DFT results

TiNbMoAl2 (P-1), +1% uniaxial strain along [001] by PET-OMAD-S (machine-learned potential) → energy difference ΔE with respect to the unstrained lattice 0.671 meV atom⁻¹, uniaxial stress σ (positive in tension) 1.368 GPa
rhombohedral Ag3TaSSe3 (R3m), -2% biaxial strain in the (11-20) plane by PET-OMat-S (machine-learned potential) → energy difference ΔE with respect to the unstrained lattice 2.837 meV atom⁻¹, ⟨σ∥⟩ (tension positive) -0.779 GPa
rhombohedral Cs2Rb2KCuSb2 (R-3m), +1% biaxial strain in the (10-10) plane by PBEsol → energy difference ΔE with respect to the unstrained lattice 0.622 meV atom⁻¹, ⟨σ∥⟩ (tension positive) 0.275 GPa
GaIn5As3Sb3 (Pmm2), +3.6% uniaxial strain along [100], other dimensions held by r2SCAN → energy difference ΔE with respect to the unstrained lattice 10.70 meV atom⁻¹, uniaxial stress σ (positive in tension) 2.955 GPa
Al4SiO8 (C2/m), -1.2% biaxial strain in the (001) plane by rigid-ion Morse (force field) → energy difference ΔE with respect to the unstrained lattice 3.079 meV atom⁻¹, ⟨σ∥⟩ (tension positive) -4.420 GPa
orthorhombic HfRh5 (Cmmm), +1% biaxial strain in the (001) plane by PET-OMAD-S (machine-learned potential) → energy difference ΔE with respect to the unstrained lattice 3.120 meV atom⁻¹, ⟨σ∥⟩ (tension positive) 3.469 GPa
cubic SrPtF6 (Fm-3m), +3% biaxial strain in the (001) plane by PBEsol → energy difference ΔE with respect to the unstrained lattice 13.02 meV atom⁻¹, ⟨σ∥⟩ (tension positive) 3.274 GPa
R-Nb2O5, +2.4% uniaxial strain along [001] by r2SCAN → energy difference ΔE with respect to the unstrained lattice 4.162 meV atom⁻¹, uniaxial stress σ (positive in tension) 3.938 GPa